Simulation summary

Task: estimate the HSE06 result for Mg5O6H2 [#164].
Answer: theoretical VBM–CBM gap 6.01 eV

Q: What does r2SCAN+D4 give for a (010)-oriented surface of C18S2F10 [#2]?
A: The specific surface energy is 0.13 J/m².

Task: estimate the r2SCAN0 result for LiSiBO4 [#82].
Answer: total magnetic moment per atom 0.00 Bohr magnetons per atom

Task: estimate the r2SCAN result for LiScO2 [R-3m].
Answer: total magnetic moment per atom 0.00 Bohr magnetons per atom